DFT results

a free-standing (100) film of 6 cation layers cut from non-polar orthorhombic (Pbcn) ZrO2, indexed on a 5.0 × 5.6 × 5.2 Å cell, with 1 H2O taken up on each face per 29 Å² cell by PBEsol on r2SCAN+rVV10 geometries (remark: the same calculation in r2SCAN+rVV10 missed its lab check; the Pbcn crystal isn't quite a minimum; the bare film is only metastable) → energy change from the bare film (per H2O taken up, negative if favorable) -2.075 eV